According to r2SCAN, AuKS5(010) surface (Ibam) (top layer S, then 2 S and AuS2) has a filled surface-state level above E_v of 0.13 eV and a half the trace of the surface stress tensor (tensile positive) of 0.1 N/m.